Calculated properties

compound & system & functional & remark & energy referenced to the wurtzite polymorph [meV per formula unit] \\
\hline
zb-ZnO:Mg with Mg on 58.3% of cation sites & stress-free, one quasi-random Mg28Zn20O48 cell & DFT-r2SCAN & not checked against measurements & 40.8 \\
zinc blende GaN with Sc on 50% of the cation sites & stress-free, one quasi-random Ga24Sc24N48 cell & DFT (LDA) & not checked against measurements & 65.6 \\
zb-Ga0.75Sc0.25N:B with B on 12.5% of cation sites & stress-free, one quasi-random Ga30Sc12B6N48 cell & DFT-PBEsol & not checked against measurements & 33.9 \\
zb-GaN:Sc with Sc on 25% of cation sites & stress-free, one quasi-random Ga36Sc12N48 cell & r²SCAN+rVV10 & not checked against measurements & 61.1 \\
In-alloyed AlN in the layered hexagonal phase (layers held flat, 16.7% In on cation sites, ordered in full columns along c) & stress-free, Al40In8N48 cell & DFT (LDA) & not checked against measurements & 299.1 \\
Sc-substituted GaN in the layered hexagonal phase, kept flat, with Sc at 33.3% cation-site occupancy & stress-free, one quasi-random Ga32Sc16N48 cell & r²SCAN+rVV10 & not checked against measurements & 199.7 \\
(Mg, O)-codoped GaN in the layered hexagonal structure (buckling fixed at zero, 4.17% cation and 4.17% anion substitution, respectively) & stress-free, one quasi-random Ga46Mg2N46O2 cell & r²SCAN+rVV10 & not checked against measurements & 445.4 \\
In-substituted AlN in the layered hexagonal phase, kept flat, with In at 33.3% cation-site occupancy & stress-free, one quasi-random Al32In16N48 cell & DFT-PBEsol & not checked against measurements & 317.5 \\
rock salt Ga0.75Sc0.25N with O on 6.25% of the anion sites and compensating vacancies on 2.08% of the cation sites & stress-free, one quasi-random Ga35Sc12N45O3 cell & r²SCAN+rVV10 & this method missed its lab check & 423.4 \\
B1-phase AlN with La occupying 8.33% of cation sites & stress-free, one quasi-random Al44La4N48 cell & DFT-PBEsol & the same calculation in r2SCAN+rVV10 missed its lab check & 334.2 \\
AlN, layered hexagonal, buckling suppressed by constraint, cation-site dopants Zn (4.17%) and V (2.08%) & stress-free, one quasi-random Al45Zn2VN48 cell & DFT-r2SCAN & not checked against measurements & 219.1 \\
zinc-blende-type GaN alloyed with Ca and Ti at cation fractions of 4.17% and 4.17%, respectively & stress-free, one quasi-random Ga44Ca2Ti2N48 cell & DFT-r2SCAN & not checked against measurements & 31.8 \\
AlN, layered hexagonal, buckling suppressed by constraint, cation-site dopants Ca (33.3%) and Ta (16.7%) & stress-free, one quasi-random Al24Ca16Ta8N48 cell & DFT (LDA) & not checked against measurements & 39.3 \\
GaN in the NaCl (B1) structure containing 25% calcium and 25% titanium on the metal sites & stress-free, one quasi-random Ga24Ca12Ti12N48 cell & DFT-r2SCAN & the same calculation in r2SCAN+rVV10 missed its lab check & 283.4 \\
ZnO, layered hexagonal, buckling suppressed by constraint, cation-site dopants Li (8.33%) and Ga (8.33%) & stress-free, one quasi-random Zn40Li4Ga4O48 cell & HSE06 on r²SCAN+rVV10 geometries & not checked against measurements & 92.6 \\
vacancy-compensated Zn-doped zinc-blende Al0.75Sc0.25N (18.8% of cation sites substituted, 6.25% of N sites vacant) & stress-free, one quasi-random Al27Sc12Zn9N45 cell & r²SCAN+rVV10 & not checked against measurements & 94.4 \\